Computed values

InGa₂Bi₃ in I4̄m2 by PET-OMAD-S (machine-learned potential) => polycrystalline shear modulus in the Voigt-Reuss-Hill approximation 15.18 GPa, aggregate Young's modulus Y (VRH) 40.15 GPa, single-crystal elastic constant C11 61.18 GPa, single-crystal elastic constant C12 20.05 GPa, single-crystal elastic constant C13 31.69 GPa, single-crystal elastic constant C33 50.55 GPa
ordered Sn₁.₅Ge₀.₅C in Cm by GGA-PBEsol => electronic DOS in a window of about ±0.4 eV centered on the Fermi energy 0.115 states/eV per atom, Γ-point frequency of the computational cell's topmost phonon branch 562.4 cm-1
K₃HCl₂ in P3̄m1, uniaxial strain ∥ [112̄0]: -1.5% by r²SCAN => E_strained − E_unstrained 0.413 meV atom⁻¹, uniaxial normal stress (compression negative) -0.308 GPa
NaIn₂Cl₃ in Immm by BLYP (remark: doubtful: it relaxed to a cell whose proportions differ from the given one's by over 8%) => average high-frequency dielectric constant 3.867, zero-frequency electronic refractive index (directional average) 1.966
RbBr₃ in P1̄ by HSE06 => atomic volume 45.3 Å³/atom
Sc₄Al₃GaO₁₂ in P1̄ by GGA-PBEsol => low-frequency dielectric constant 20.3
ScPtNiZn in I4̄m2 by SCAN+rVV10 => formation energy -0.81 eV per atom
W₅Ag in Cmmm, (001) plane strained biaxially by +1% by GGA-PBEsol => lowest zone-center optical phonon frequency (negative if imaginary) -36.88 cm-1